IrPtSi2 (Pmm2), at the lattice parameters of IrNiSi2 by GGA-PBE -> theoretical Eg 0.00 eV
In2PAs (P-4m2) by GGA-PBEsol (remark: doubtful: the gap is so narrow that the bands may be crossed or inverted) -> theoretical Eg 0.06 eV
AlCdInO4 (R3m), at a pressure of 7.5 GPa by r2SCAN+rVV10 -> theoretical Eg 1.65 eV
elemental silicon by HSE06 hybrid DFT -> theoretical Eg 1.28 eV; vs measured: band gap 1.12 eV (diamond structure)